Computed values

rhombohedral rhodium zinc telluride Rh₂ZnTe (No. 166)
functional: DFT-r2SCAN
theoretical density: 9.93 g/cm³
E_compound − E_competing phases: 98 meV per atom
cohesive energy Ec: 3.97 eV/atom
N(EF): 0.43 per eV per atom